{"formula": "HfZrO₄", "sg": "Pc", "case": "defect pair of an Y dopant on a Zr site and an interstitial H atom, overall spin moment 1 μB when the defect charge is +1, 0 μB when it is 0, metastable arrangement when it is 0", "xc": "DD-r2SCAN", "remark": "the same atoms are lower as another defect; the host also self-traps holes; such values missed their lab check", "E_abs for hole photoemission to the valence band from q = +1 (vertical) [eV]": 2.26}
{"formula": "baddeleyite-type HfO₂", "case": "defect pair of an Y dopant on a Hf site and a vacant O site, oxygen site having 3 hafnium neighbours, mean distance 2.08 Å, excess of spin-up over spin-down worth 0 μB at charge -1 and 1 μB at charge -2", "xc": "DFT-r2SCAN", "remark": "the pair isn't bound at some charges; one charge would lose its carrier to a band; such energies were too low in their lab check", "vertical absorption energy for exciting an electron from the defect at charge -2 to the conduction band [eV]": 0.60}